Calculated properties

At the r²SCAN level, a single layer of SnS-type SnS (under -2% uniaxial strain along the armchair direction, zigzag lattice constant fixed, relaxed from a polar initial structure) (remark: not checked against measurements) shows a vacuum-aligned VBM (upper-side vacuum) of -4.943 eV and an EC − E_vac,top of -3.059 eV. According to HSE06 on r2SCAN+rVV10 geometries, a parallel-stacked SnS2 (top)/HfS2 (bottom) bilayer in the AbC AbC configuration (anion positions in capital letters, lowest plane first, strained to remove the lattice mismatch) (remark: not checked against measurements) has an E_VBM(Γ) − E_vac (top side) of -7.082 eV, a layer 1 contribution to the VBM (layers counted from the bottom) of 99 %, a layer 2 contribution to the VBM (layers counted from the bottom) of 1 %, a vacuum-aligned CBM at M (top-side vacuum reference) of -5.047 eV, a fraction of the CBM probability density in layer 1 from the bottom of 67 % and a fraction of the CBM probability density in layer 2 from the bottom of 33 %. According to DFT-LDA, AbA/CaC/AbA/BaB-stacked 4-layer MoSe2 (registry given bottom first, anions in caps) (remark: not checked against measurements) has a vacuum-aligned VBM (upper-side vacuum) of -5.219 eV and an EC − E_vac,top of -4.365 eV. At the optB86b-vdW level, a parallel-stacked PtSe2 (top)/ZrS2 (bottom) bilayer in the AbC AbC configuration (anion positions in capital letters, lowest plane first, strained to remove the lattice mismatch) (remark: not checked against measurements) shows a vacuum-aligned VBM (upper-side vacuum) of -5.744 eV and an EC − E_vac,top of -5.396 eV. According to r2SCAN+rVV10, a 5-layer stack of WSe2 in AbA CaC BcB AbA BaB stacking (sites lettered from the bottom, anions in capitals) (remark: not checked against measurements) has an E_VBM(Γ) − E_vac (top side) of -4.998 eV, a layer 1 contribution to the VBM (layers counted from the bottom) of 16 %, a layer 2 contribution to the VBM (layers counted from the bottom) of 44 %, a layer 3 contribution to the VBM (layers counted from the bottom) of 30 %, a layer 4 contribution to the VBM (layers counted from the bottom) of 9 % and a layer 5 contribution to the VBM (layers counted from the bottom) of 1 %. At the r2SCAN+rVV10 level, an AbC BcA-stacked parallel HfSe2 bilayer (registry given bottom first, anions in caps) (remark: not checked against measurements) shows an E_VBM(Γ) − E_vac (top side) of -5.870 eV, a layer 1 contribution to the VBM (layers counted from the bottom) of 50 %, a layer 2 contribution to the VBM (layers counted from the bottom) of 50 %, a vacuum-aligned CBM at M (top-side vacuum reference) of -5.060 eV, a fraction of the CBM probability density in layer 1 from the bottom of 50 % and a fraction of the CBM probability density in layer 2 from the bottom of 50 %. At the rev-vdW-DF2 level, an R-type WS2 homobilayer with AbA BcB stacking (εxx = εyy = +2%, atomic planes listed from the bottom, A/B/C for anions and a/b/c for cations) (remark: not checked against measurements) shows a vacuum-aligned VBM (upper-side vacuum) of -5.461 eV and an EC − E_vac,top of -4.472 eV. At the r2SCAN+rVV10 level, a bilayer of H-WSTe (S-W-Te from the bottom) on MoSe2 in AbA BcB stacking (anion positions in capital letters, lowest plane first, strained to remove the lattice mismatch) (remark: not checked against measurements) shows an E_VBM(Γ) − E_vac (top side) of -3.853 eV, a layer 1 contribution to the VBM (layers counted from the bottom) of 50 %, a layer 2 contribution to the VBM (layers counted from the bottom) of 50 %, an E_CBM at wave vector 0.56 × ΓK w.r.t. the vacuum above the top surface of -3.059 eV, a fraction of the CBM probability density in layer 1 from the bottom of 6 % and a fraction of the CBM probability density in layer 2 from the bottom of 94 %. At the GGA-PBEsol level, SnS-structured monolayer GeS (+1% equibiaxial strain, relaxation seeded with a polar structure) (remark: not checked against measurements) shows a vacuum-aligned VBM (upper-side vacuum) of -4.759 eV and an EC − E_vac,top of -3.350 eV. At the r2SCAN+rVV10 level, a bilayer of α-In2Se3-type Ga2S3 (fourfold side down) on α-In2Se3-type Ga2S3 (fourfold side up) in AcBbA CbBaC stacking (sites lettered from the bottom, anions in capitals) (remark: not checked against measurements) shows a valence band maximum at 0.31 of the way from Γ to M relative to the upper vacuum level of -7.157 eV, a layer 1 contribution to the VBM (layers counted from the bottom) of 50 %, a layer 2 contribution to the VBM (layers counted from the bottom) of 50 %, a vacuum-aligned CBM at M (top-side vacuum reference) of -5.088 eV, a fraction of the CBM probability density in layer 1 from the bottom of 50 % and a fraction of the CBM probability density in layer 2 from the bottom of 50 %. At the DFT-LDA level, a 5-layer stack of MoS2 in AbA BcB CbC BaB AbA stacking (sites lettered from the bottom, anions in capitals) (remark: not checked against measurements) shows a vacuum-aligned VBM (upper-side vacuum) of -5.481 eV and an EC − E_vac,top of -4.689 eV. According to optB86b-vdW, a van der Waals bilayer of MoSSe in AbA BcB registry with the Se sides of its two Se-Mo-S layers facing each other (registry given bottom first, anions in caps) (remark: not checked against measurements) has a vacuum-aligned VBM (upper-side vacuum) of -6.057 eV and an EC − E_vac,top of -4.749 eV. At the rev-vdW-DF2 level, a 3-layer stack of WSi2N4 in AbBcBbA BcCaCcB AbBcBbA stacking (sites lettered from the bottom, anions in capitals) (remark: not checked against measurements) shows a vacuum-aligned VBM (upper-side vacuum) of -5.335 eV and an EC − E_vac,top of -3.416 eV. According to DFT-LDA, the WSSe/MoSe2 heterobilayer with AbA BcB stacking (top layer Se-W-S from the bottom up) (anion positions in capital letters, lowest plane first, strained to remove the lattice mismatch) (remark: not checked against measurements) has a vacuum-aligned VBM (upper-side vacuum) of -5.897 eV and an EC − E_vac,top of -4.777 eV. At the rev-vdW-DF2 level, a stack of α-In2Se3-type Ga2Se3 (fourfold side up), α-In2Se3-type Ga2Se3 (fourfold side down) and α-In2Se3-type Ga2Se3 (fourfold side down) (bottom to top) in AcBbA BaAcB AbBcA stacking (registry given bottom first, anions in caps) (remark: not checked against measurements; rough, as the gap is nearly or fully closed) shows a vacuum-aligned VBM (upper-side vacuum) of -6.180 eV and an EC − E_vac,top of -6.194 eV. According to r2SCAN+rVV10, a 4-layer stack of InSe in AbbA BccB CaaC AccA stacking (registry given bottom first, anions in caps) (remark: not checked against measurements) has an E_VBM − E_vac (top-side vacuum, k at 0.11 of Γ→K) of -5.728 eV, a layer 1 contribution to the VBM (layers counted from the bottom) of 16 %, a layer 2 contribution to the VBM (layers counted from the bottom) of 36 %, a layer 3 contribution to the VBM (layers counted from the bottom) of 34 %, a layer 4 contribution to the VBM (layers counted from the bottom) of 14 % and an E_CBM(Γ) − E_vac (top side) of -4.550 eV. According to optB86b-vdW, a parallel heterobilayer of SnS2 on GaSe with AbbA BcA stacking (anion positions in capital letters, lowest plane first, strained to remove the lattice mismatch) (remark: not checked against measurements) has a vacuum-aligned VBM (upper-side vacuum) of -6.088 eV and an EC − E_vac,top of -5.466 eV. According to DFT-LDA, an α-In2Se3-type monolayer of In2Se3 (at +1% biaxial strain, relaxed from a polar start, fourfold metal below and sixfold above) (remark: not checked against measurements) has a vacuum-aligned VBM (upper-side vacuum) of -6.547 eV and an EC − E_vac,top of -5.825 eV. According to HSE06 on r2SCAN+rVV10 geometries, a 5-layer stack of BN in Ab Bc Ca Bc Ca stacking (registry given bottom first, anions in caps) (remark: not checked against measurements) has a vacuum-aligned VBM at K (upper-side vacuum) of -6.396 eV, a layer 1 contribution to the VBM (layers counted from the bottom) of 100 %, a layer 2 contribution to the VBM (layers counted from the bottom) of 0.00 %, a layer 3 contribution to the VBM (layers counted from the bottom) of 0.00 %, a layer 4 contribution to the VBM (layers counted from the bottom) of 0.00 % and a layer 5 contribution to the VBM (layers counted from the bottom) of 0.00 %. At the HSE06 on r2SCAN+rVV10 geometries level, a 3-layer stack of H-MoTe2 in AbA CaC AbA stacking (sites lettered from the bottom, anions in capitals) (remark: not checked against measurements) shows a vacuum-aligned VBM at K (upper-side vacuum) of -5.201 eV, a layer 1 contribution to the VBM (layers counted from the bottom) of 49 %, a layer 2 contribution to the VBM (layers counted from the bottom) of 1 %, a layer 3 contribution to the VBM (layers counted from the bottom) of 49 %, an E_CBM at wave vector 0.60 × ΓK w.r.t. the vacuum above the top surface of -3.779 eV and a fraction of the CBM probability density in layer 1 from the bottom of 22 %. At the optB86b-vdW level, AbBcA BaCcB-stacked bilayer In2S3 (α-In2Se3 structure) with the tetrahedral sides facing outward (registry given bottom first, anions in caps) (remark: not checked against measurements; a layer's own planes slip at some shifts, so it may keep its form only by symmetry) shows a vacuum-aligned VBM (upper-side vacuum) of -5.605 eV and an EC − E_vac,top of -4.661 eV. At the HSE06 on r2SCAN+rVV10 geometries level, 1L H-MoSTe (S-Mo-Te, S side down) on 1L MoSe2 in the AbA CaC configuration (anion positions in capital letters, lowest plane first, strained to remove the lattice mismatch) (remark: not checked against measurements) shows an E_VBM(Γ) − E_vac (top side) of -3.975 eV, a layer 1 contribution to the VBM (layers counted from the bottom) of 62 %, a layer 2 contribution to the VBM (layers counted from the bottom) of 38 %, an E_CBM at wave vector 0.56 × ΓK w.r.t. the vacuum above the top surface of -3.132 eV, a fraction of the CBM probability density in layer 1 from the bottom of 2 % and a fraction of the CBM probability density in layer 2 from the bottom of 98 %. According to HSE06 on r2SCAN+rVV10 geometries, an NbOI2-type monolayer of NbOBr2 (at +4% biaxial strain, relaxed from a polar start) (remark: not checked against measurements) has a valence band maximum relative to the vacuum above (at X) of -6.268 eV and a conduction band edge at Y with respect to the vacuum level above the slab of -4.221 eV. According to optB86b-vdW, an antiparallel SnSe2/HfSe2 heterobilayer with AbC AcB stacking (SnSe2 on top) (anion positions in capital letters, lowest plane first, strained to remove the lattice mismatch) (remark: not checked against measurements) has a vacuum-aligned VBM (upper-side vacuum) of -5.730 eV and an EC − E_vac,top of -5.339 eV. According to optB86b-vdW, an antiparallel bilayer of WSi2N4 on MoSi2N4 in AbBcBbA CbBaBbC stacking (anion positions in capital letters, lowest plane first, strained to remove the lattice mismatch) (remark: not checked against measurements) has a vacuum-aligned VBM (upper-side vacuum) of -5.325 eV and an EC − E_vac,top of -3.801 eV. According to optB86b-vdW, 1L-PtS2 on polar 1L-Ga2S3 (α-In2Se3 type) (cells: 1×1 on 1×1, polar layer: strained to match, dipole toward PtS2, fourfold side at the interface) (remark: not checked against measurements) has a vacuum-aligned VBM (upper-side vacuum) of -5.567 eV and an EC − E_vac,top of -4.726 eV. At the r2SCAN+rVV10 level, SnS-structured monolayer SnTe (+4% equibiaxial strain, relaxation seeded with a polar structure) (remark: not checked against measurements) shows a valence band maximum relative to the vacuum above (at 0.76 of the way from Γ to X) of -4.758 eV and a conduction band minimum relative to the vacuum above (at 0.80 of the way from Γ to X) of -3.541 eV. According to r2SCAN+rVV10, a heterobilayer with PtSe2 on top of polar CuInP2Se6 (√3×√3 on 1×1, 30° twist, polar layer lattice-matched by strain, its polarization P directed toward PtSe2, contact at its Cu-side surface) (remark: not checked against measurements) has a valence band maximum relative to the vacuum above (at Γ in the supercell's folded zone) of -5.843 eV, a layer 1 contribution to the VBM (layers counted from the bottom) of 96 %, a layer 2 contribution to the VBM (layers counted from the bottom) of 4 %, a conduction band minimum relative to the vacuum above (at 0.71 of the way from Γ to K in the supercell's folded zone) of -4.385 eV, a fraction of the CBM probability density in layer 1 from the bottom of 6 % and a fraction of the CBM probability density in layer 2 from the bottom of 94 %. At the r2SCAN+rVV10 level, monolayer H-MoTe2 on a polar monolayer of α-In2Se3 (2×2 on √3×√3 cells, rotated by 30°, the polar layer strained to fit, the polar layer's dipole towards H-MoTe2, which lies on its fourfold side) (remark: not checked against measurements) shows a valence band maximum relative to the vacuum above (at K in the supercell's folded zone) of -5.076 eV, a layer 1 contribution to the VBM (layers counted from the bottom) of 0.00 %, a layer 2 contribution to the VBM (layers counted from the bottom) of 100 %, a conduction band minimum at the supercell Γ point relative to the vacuum level above of -4.156 eV, a fraction of the CBM probability density in layer 1 from the bottom of 90 % and a fraction of the CBM probability density in layer 2 from the bottom of 10 %. At the GGA-PBEsol level, a two-dimensional CuInP2S6 monolayer of the CuInP2S6 type (-1% isotropic in-plane strain, structural relaxation from a polar state, polarization directed upward) (remark: not checked against measurements) shows a vacuum-aligned VBM (upper-side vacuum) of -5.744 eV and an EC − E_vac,top of -3.969 eV. According to rev-vdW-DF2 with spin-orbit coupling, a three-layer WSe2/MoSe2/WSe2 van der Waals heterostructure with the bottom-to-top stacking sequence AbA BaB AbA (anion positions in capital letters, lowest plane first, strained to remove the lattice mismatch) (remark: not checked against measurements) has a vacuum-aligned VBM at K (upper-side vacuum) of -5.082 eV, a layer 1 contribution to the VBM (layers counted from the bottom) of 48 %, a layer 2 contribution to the VBM (layers counted from the bottom) of 3 %, a layer 3 contribution to the VBM (layers counted from the bottom) of 48 %, an E_CBM at wave vector 0.53 × ΓK w.r.t. the vacuum above the top surface of -4.160 eV and a fraction of the CBM probability density in layer 1 from the bottom of 21 %. According to rev-vdW-DF2 with spin-orbit coupling, 1L-BN on polar 1L-In2Te3 (α-In2Se3 type) (√3×√3 on 1×1 cells, rotated by 30°, the polar layer strained to fit, the polar layer's dipole away from BN, which lies on its sixfold side) (remark: not checked against measurements) has a valence band maximum relative to the vacuum above (at Γ in the supercell's folded zone) of -5.240 eV, a layer 1 contribution to the VBM (layers counted from the bottom) of 99 %, a layer 2 contribution to the VBM (layers counted from the bottom) of 1 %, a conduction band minimum at the supercell Γ point relative to the vacuum level above of -4.726 eV, a fraction of the CBM probability density in layer 1 from the bottom of 99 % and a fraction of the CBM probability density in layer 2 from the bottom of 1 %.